| Compound | Symmetry | Method | Bulk modulus [GPa] |
|---|---|---|---|
| LaCeH6 | R-3m | MACE-MPA-0 (machine-learned potential) | 77 |